Simulation summary

Mg6PtAg5 [Cmmm]
functional: DFT-r2SCAN
plasma energy: 7.25 eV
rms electron group velocity at EF: 11.2 ×10⁵ m/s
ρ0 × λ: 10.9 ×10⁻¹⁶ Ω m²
minimum unscreened plasma frequency: 6.95 eV
ħω_p (max): 7.52 eV
product of resistivity and electron mean free path along the most favourable axis: 10.1 ×10⁻¹⁶ Ω m²

IrRhZn2 [#8]
functional: DFT-r2SCAN
plasma energy: 4.96 eV
rms electron group velocity at EF: 6.56 ×10⁵ m/s
ρ0 × λ: 14.2 ×10⁻¹⁶ Ω m²
minimum unscreened plasma frequency: 3.35 eV
ħω_p (max): 5.67 eV
product of resistivity and electron mean free path along the most favourable axis: 11.2 ×10⁻¹⁶ Ω m²

CaIrGe2 [Cmcm]
functional: DFT-r2SCAN
plasma energy: 4.50 eV
rms electron group velocity at EF: 6.02 ×10⁵ m/s
ρ0 × λ: 15.3 ×10⁻¹⁶ Ω m²
minimum unscreened plasma frequency: 3.48 eV
ħω_p (max): 5.30 eV
product of resistivity and electron mean free path along the most favourable axis: 11.8 ×10⁻¹⁶ Ω m²

CoV3Zr2 [#38]
functional: DFT-r2SCAN
plasma energy: 1.98 eV
rms electron group velocity at EF: 1.66 ×10⁵ m/s
ρ0 × λ: 22.2 ×10⁻¹⁶ Ω m²
minimum unscreened plasma frequency: 1.61 eV
ħω_p (max): 2.19 eV
product of resistivity and electron mean free path along the most favourable axis: 18.5 ×10⁻¹⁶ Ω m²

LaSc5 [R32]
functional: DFT-r2SCAN
plasma energy: 2.03 eV
rms electron group velocity at EF: 1.72 ×10⁵ m/s
ρ0 × λ: 22.8 ×10⁻¹⁶ Ω m²
minimum unscreened plasma frequency: 1.88 eV
ħω_p (max): 2.29 eV
product of resistivity and electron mean free path along the most favourable axis: 18.6 ×10⁻¹⁶ Ω m²

Ba4SrIn5Sn [P-6m2]
functional: DFT-r2SCAN
plasma energy: 1.94 eV
rms electron group velocity at EF: 4.15 ×10⁵ m/s
ρ0 × λ: 57.3 ×10⁻¹⁶ Ω m²
minimum unscreened plasma frequency: 1.60 eV
ħω_p (max): 2.10 eV
product of resistivity and electron mean free path along the most favourable axis: 50.0 ×10⁻¹⁶ Ω m²

LaRhSn [#12]
functional: DFT-r2SCAN
plasma energy: 2.82 eV
rms electron group velocity at EF: 4.79 ×10⁵ m/s
ρ0 × λ: 31.8 ×10⁻¹⁶ Ω m²
minimum unscreened plasma frequency: 2.32 eV
ħω_p (max): 3.07 eV
product of resistivity and electron mean free path along the most favourable axis: 28.1 ×10⁻¹⁶ Ω m²

NbNi2Se2Te [#11]
functional: r2SCAN+rVV10
plasma energy: 1.86 eV
rms electron group velocity at EF: 2.46 ×10⁵ m/s
ρ0 × λ: 38.3 ×10⁻¹⁶ Ω m²
minimum unscreened plasma frequency: 1.18 eV
ħω_p (max): 2.54 eV
product of resistivity and electron mean free path along the most favourable axis: 21.2 ×10⁻¹⁶ Ω m²

Mn3Te4 [#12]
functional: DFT-r2SCAN
plasma energy: 3.13 eV
rms electron group velocity at EF: 4.96 ×10⁵ m/s
ρ0 × λ: 26.4 ×10⁻¹⁶ Ω m²
minimum unscreened plasma frequency: 2.83 eV
ħω_p (max): 3.62 eV
product of resistivity and electron mean free path along the most favourable axis: 20.3 ×10⁻¹⁶ Ω m²

AgSY3 [#62]
functional: r2SCAN+rVV10
plasma energy: 1.81 eV
rms electron group velocity at EF: 2.33 ×10⁵ m/s
ρ0 × λ: 38.6 ×10⁻¹⁶ Ω m²
minimum unscreened plasma frequency: 0.83 eV
ħω_p (max): 2.64 eV
product of resistivity and electron mean free path along the most favourable axis: 19.5 ×10⁻¹⁶ Ω m²

Se4TaW [#187]
functional: r2SCAN+rVV10
plasma energy: 1.73 eV
rms electron group velocity at EF: 3.12 ×10⁵ m/s
ρ0 × λ: 52.5 ×10⁻¹⁶ Ω m²
minimum unscreened plasma frequency: 0.62 eV
ħω_p (max): 2.07 eV
product of resistivity and electron mean free path along the most favourable axis: 36.7 ×10⁻¹⁶ Ω m²

TaNb3Ga2B2 [P3m1]
functional: DFT-r2SCAN
plasma energy: 3.45 eV
rms electron group velocity at EF: 5.49 ×10⁵ m/s
ρ0 × λ: 24.1 ×10⁻¹⁶ Ω m²
minimum unscreened plasma frequency: 3.40 eV
ħω_p (max): 3.55 eV
product of resistivity and electron mean free path along the most favourable axis: 21.2 ×10⁻¹⁶ Ω m²